## La2OS2 (Ibam), N_O center, 1 in 6
r2SCAN50 results
remark: doubtful
computed width of the largest electronic gap close to E_F: 4.158 eV

## orthorhombic RuB2
LDA results
electronic DOS in a window of about ±0.4 eV centered on the Fermi energy: 0.257 states/eV per atom

## V8W (I4/mmm), Cr substituting for V (14-fold site), 1 in 24
r2SCAN results
electronic DOS in a window of about ±0.4 eV centered on the Fermi energy: 1.371 states/eV per atom

## Cs2Li3Br5 (010) (C2/m), 4.3 Å film
SOGGA results
EA: 1.83 eV